Simulation summary

AgGaSeS (#25), superlattice with a 1 + 1 repeat
functional: DFT-LDA
formation energy: -0.5 eV per atom

PdCuTe₂Se₂ (#3), superlattice with a 4 + 4 repeat
functional: DFT (PBEsol)
volume: 22 Å³ per atom

Mg₂Zn₄S₄TeSe (#8)
functional: DFT (PBEsol)
hole mass (harmonic mean over directions): 0.296 m_e

Hf₂Ir₃Ni₃ (#47)
functional: optPBE-vdW
density of states within about 0.4 eV of the Fermi level: 0.791 states/eV per atom

IrSnPb (P4/nmm), 1 + 1 superlattice
functional: HSE06 hybrid DFT
density of states within about 0.4 eV of the Fermi level: 0.348 states/eV per atom

CoF₂ (#136)
functional: DFT (PBEsol)
formation energy: -1.6 eV per atom
expt.: formation enthalpy = -159 kcal/mol (single crystal, 298 K)

post-perovskite MgGeO₃ (#63)
functional: SCAN
remark: doubtful: it includes the strain energy of another functional's geometry
formation energy: -2.3 eV per atom
expt.: MgGeO3 (phase not stated): formation enthalpy = -1208.3 kJ/mol (298 K)

BaNiPdGa (P2/m), 1 + 1 superlattice
functional: r2SCAN meta-GGA
mean distance from Ni to its 6 nearest neighbours: 2.534 Å